compound, symmetry, system, theory, remark, highest Γ-point phonon frequency [cm^-1]
ZnCu2GeTeSe3, "Cm, No. 8", -, PET-OMat-S+D3(BJ) (machine-learned potential), without LO-TO splitting, 253
CdAl4As4S, "R3m, No. 160", -0.75% biaxial strain in the (0001) plane, DFT (PBEsol), without LO-TO splitting, 449
Pd4Au4Ge, I4/mmm, -, HSE12s, without LO-TO splitting, 181
SrLa2S2F4, "I4/mmm, No. 139", +0.5% biaxial strain in the (001) plane, HSE06 hybrid DFT, without LO-TO splitting, 376
MgInBr2Cl, "P4/mmm, No. 123", +2% uniaxial strain along [110], DFT-LDA, without LO-TO splitting, 374
InB3Sb2As2, "Cm, No. 8", -, DFT (PBEsol), "doubtful: differences from other cells or methods may come from unequal k-meshes, smearings or other settings; without LO-TO splitting", 637
In4Al2AsSb5, P3m1, +1% biaxial strain in the (0001) plane, r2SCAN meta-GGA, without LO-TO splitting, 315
Cr7Ge (chromium germanide), "Pm-3, No. 200", +1% biaxial strain in the (001) plane, PET-OMat-S (machine-learned potential), without LO-TO splitting, 312
LiAlI4 (lithium aluminum iodide), "I-4, No. 82", -, DFT (PBEsol), without LO-TO splitting, 334
thortveitite-type Sc2Ge2O7, -, +1.5% biaxial strain in the (100) plane, rigid-ion Morse (force field), without LO-TO splitting, 1040
Co4HfNbSi4 (cobalt hafnium niobium silicide), "Cmmm, No. 65", "+2.4% uniaxial strain along [100], other dimensions held", DFT (PBEsol), without LO-TO splitting, 532
NaInS (sodium indium sulfide), "Cmcm, No. 63", -, DFT (PBEsol), without LO-TO splitting, 274